DFT results

According to r2SCAN+rVV10, orthorhombic ThGaBi intermetallic in Cmcm has a ρ_calc of 10.37 g/cc, an energy relative to competing phases of 172 meV per atom, an E_coh of 4.52 eV atom⁻¹ and a D(EF) of 0.50 per eV per atom.
At the r2SCAN+rVV10 level, trigonal Ir3Pt4Cu2 intermetallic in P-3m1 shows a ρ_calc of 19.50 g/cc, an energy relative to competing phases of 40 meV per atom, an E_coh of 6.23 eV atom⁻¹ and a D(EF) of 0.76 per eV per atom.
According to r2SCAN meta-GGA, Li9Y in R-3m has a ρ_calc of 1.08 g/cc, an energy relative to competing phases of 59 meV per atom, an E_coh of 1.77 eV atom⁻¹ and a D(EF) of 0.54 per eV per atom.
At the r2SCAN meta-GGA level, KCu3Se2 in C2/m shows a ρ_calc of 5.47 g/cc and an E_coh of 3.45 eV atom⁻¹.